DFT results

Task: estimate the DFT-r2SCAN result for CoIrSb₆ in C2/m, monoclinic.
Answer: r2SCAN band gap without spin-orbit coupling 0.10 eV

Q: What does r2SCAN+rVV10 give for C₁₆H₂₈N₂O₅ in P1, triclinic?
A: The electron occupation of the 2p subshell per nitrogen atom is 3.0 and the barycentre of the filled part of the N 2p band referenced to the valence band edge E_v is -4.73 eV.

Q: What does DFT-r2SCAN give for Sr2AgIn3 in Cm?
A: The elastic shear modulus is 24.1 GPa, the tensile modulus is 60.7 GPa, the ν is 0.26, the D_calc is 6.06 g cm⁻³, the hydrostatic bulk modulus is 41.3 GPa and the universal anisotropy is 0.27.

Q: What does r2SCAN+U shifted to the HSE06 gap give for FeAu₃O₆ in C2/m, monoclinic?
A: The refractive index extrapolated to infinite wavelength is 2.56, the ε_∞ is 6.56, the optical constant n at 589 nm is 2.76, the birefringence Δn at long wavelengths is 0.498, the birefringence at a wavelength of 589 nm is 0.586 and the lowest photon energy with direct absorption coefficient α_dir ≥ 1 μm⁻¹ is 2.69 eV.

Q: What does DFT-r2SCAN give for Pt₅Zn₄Ga in P4/mmm, tetragonal?
A: The σ_abs/V for a small spherical nanoparticle in water at λ = 400–700 nm is 20 μm²/μm³ and the σ_abs/V for a small spherical nanoparticle in water at λ = 700–1350 nm is 5.7 μm²/μm³.

Q: What does DFT-r2SCAN give for Fr2MgF4 in I4/mmm?
A: The electric field gradient V_zz at Fr is 11.2 ×10²¹ V/m², the Fr-site field-gradient asymmetry parameter is 0.00, the electric field gradient V_zz at Mg is -2.14 ×10²¹ V/m², the Mg-site field-gradient asymmetry parameter is 0.00, the Mg quadrupolar coupling magnitude is 10.3 MHz and the highest Mg NQR frequency is 3.09 MHz.

Task: estimate the DFT-r2SCAN result for MgZr₂Se₄ in P2/m, monoclinic.
Answer: plasma frequency 3.36 eV, Fermi velocity v_F (rms) 5.00 ×10⁵ m/s, resistivity–mean free path product (ρλ) 23.3 ×10⁻¹⁶ Ω m², smallest intraband plasma frequency 1.26 eV, ħω_p (max) 4.48 eV and ρλ product along the best axis 13.9 ×10⁻¹⁶ Ω m²

Task: estimate the DFT-r2SCAN result for NbWMo6 in P4/mmm.
Answer: absorptive part of the interband relative permittivity at 0.5 eV 63, absorptive part of the interband relative permittivity at 0.75 eV 30, absorptive part of the interband relative permittivity at 1 eV 28, absorptive part of the interband relative permittivity at 1.25 eV 29, absorptive part of the interband relative permittivity at 1.5 eV 34 and absorptive part of the interband relative permittivity at 2 eV 27

Q: What does DFT-r2SCAN give for TiMnNi₂Ir₂Al₂ in P4̄m2, tetragonal?
A: The absorptive part of the interband relative permittivity at 0.5 eV is 23, the absorptive part of the interband relative permittivity at 0.75 eV is 15, the absorptive part of the interband relative permittivity at 1 eV is 17, the absorptive part of the interband relative permittivity at 1.25 eV is 23, the absorptive part of the interband relative permittivity at 1.5 eV is 22 and the absorptive part of the interband relative permittivity at 2 eV is 25.

Q: What does r2SCAN+rVV10 give for C₁₄H₈Cl₂N₂O₂ in P2₁/c, monoclinic?
A: The m_e* is 9.90 mₑ.

Q: What does r2SCAN+rVV10 shifted to the HSE06 gap give for LaPrH2Cl4 in P-6m2 (remark: 4f levels left out)?
A: The lowest photon energy with direct absorption coefficient α_dir ≥ 1 μm⁻¹ is 5.48 eV, the calculated offset of the absorption onset above the band gap is 0.06 eV, the lowest photon energy with direct absorption coefficient α_dir ≥ 10 μm⁻¹ is 5.53 eV, the direct absorption coefficient at 589 nm is 0.00 per μm and the ideal solar cell efficiency for a 0.5 μm thick absorber with direct absorption only is 0.0 %.

Q: What does r2SCAN+rVV10 shifted to the HSE06 gap give for RbTlCu₂Cl₄ in I222, orthorhombic?
A: The lowest photon energy with direct absorption coefficient α_dir ≥ 1 μm⁻¹ is 4.26 eV, the calculated offset of the absorption onset above the band gap is 0.25 eV, the lowest photon energy with direct absorption coefficient α_dir ≥ 10 μm⁻¹ is 4.32 eV, the direct absorption coefficient at 589 nm is 0.00 per μm and the ideal solar cell efficiency for a 0.5 μm thick absorber with direct absorption only is 0.0 %.

Task: estimate the r2SCAN+rVV10 result for C₁₄H₁₆AlNS₂ in P1̄, triclinic.
Answer: formation energy per atom -0.04 eV per atom

Task: estimate the r2SCAN+rVV10 result for Ag₂Sc₂USe₆ in C2/m, monoclinic.
Answer: energy separation to the next valence band of the same spin 0.03 eV

Q: What does DFT-r2SCAN give for Y₃Mg₄Pt₄ in Immm, orthorhombic?
A: The R at λ = 450 nm is 52 %, the R at λ = 550 nm is 63 %, the R at λ = 633 nm is 66 % and the R at λ = 650 nm is 66 %.

Task: estimate the DFT-r2SCAN result for BaRhSn in P2₁3, cubic.
Answer: real part of the relative permittivity at 633 nm -0.35 and ε″(633 nm) 18

Task: estimate the DFT-r2SCAN result for MgCrIn₅ in P4/mmm, tetragonal.
Answer: single-crystal elastic constant C11 60.6 GPa, single-crystal elastic constant C12 33.0 GPa, single-crystal elastic constant C13 47.8 GPa, single-crystal elastic constant C33 50.2 GPa, single-crystal elastic constant C44 11.8 GPa and single-crystal elastic constant C66 6.0 GPa

Task: estimate the DFT-r2SCAN result for Sc₂NiSi in P2₁/m, monoclinic.
Answer: DOS at the Fermi level 0.19 per eV per atom

Q: What does r2SCAN+rVV10 give for Y₂H₂Br₃Cl in P3m1, trigonal?
A: The m* of holes parallel to the (001) plane is 2.0 mₑ and the effective hole mass along the crystallographic c axis is 1.4 mₑ.

Task: estimate the r2SCAN+rVV10 result for BaZr4S8 in R-3m.
Answer: width of the hyperbolic region 0.93 eV and mean interband ε″ (800–2500 nm) 0.56

Q: What does r2SCAN+rVV10 give for La₆SbP₄ in Cmcm, orthorhombic?
A: The interstitial electron count per f.u. is 0.05.

Q: What does DFT-HSE06 give for GdPd2Au3 in Imm2?
A: The calculated E_g is 0.00 eV.

Q: What does DFT-r2SCAN give for TaO2 in I41/a?
A: The electron occupation of the 5d subshell per tantalum atom is 2.7, the barycentre of the filled part of the Ta 5d band referenced to the valence band edge E_v is -4.90 eV, the electron occupation of the 2p subshell per oxygen atom is 4.9 and the barycentre of the filled part of the O 2p band referenced to the valence band edge E_v is -5.73 eV.

Task: estimate the r2SCAN+rVV10 result for Tl2Ag2HfSe4 in C2/m.
Answer: formation energy per atom -0.71 eV per atom